We ran DFT (PBEsol) on Hf4MoPd (space group P4/mmm) and found that its ρλ product along [001] is 16.25 10⁻¹⁶ Ω m².

We ran rev-vdW-DF2 on Bi2 Sn1 Sr2 (space group Cmc21) (remark: doubtful: it includes the strain energy of another functional's geometry) and found that its E_form is -0.6 eV atom⁻¹.